Simulation summary

Formula; Space group; measured; Theory; Result
wurtzite cadmium(II) sulfide; -; band gap 2.42 eV (wurtzite, at Γ); WC; calculated smallest valence-to-conduction band gap at the same k-point 1.278 eV
Al4TeSe2S; P3m1; -; LDA; calculated band-gap energy 0.49 eV